Formula; Case; Functional; Remark; Result
adsorbate-free Ta (110) facet; "surface Ta atom (bonded to 10 Ta, and to B of the adsorbate; level with the adsorbate-free surface's top heavy atom) beside the adsorbed product of the step BH3 → BH2* + H*, surface concentration Γ = 0.81 nm⁻²"; PBEsol ΔSCF on r²SCAN+rVV10 geometries; "its lab check passed, but had no case like this; the product may have lower forms"; "Ta 4f7/2 binding energy (referenced to the Fermi level, calibrated to one measured line) 22.01 eV; EB(Ta 4f7/2) − EB(substrate Ta 4f7/2) 0.45 eV"
bare θ-TaN(0001), ending in Ta; "surface Ta atom (bonded to 3 N, and to N of the adsorbate; 0.1 Å above the adsorbate-free surface's top heavy atom) beside reacted SiMe2(NMe2)2 (split into C4H12NSi (on Ta) and C2H6N (on Ta)), coverage 1.12 per nm²"; r²SCAN ΔSCF on r²SCAN+rVV10 geometries; "its lab check passed, but had no case like this; the surface is metastable, as it has a lower form; its calibration, in a metal, may not carry over; other products may be lower"; Ta 4f7/2 binding energy (referenced to the Fermi level, calibrated to one measured line) 22.73 eV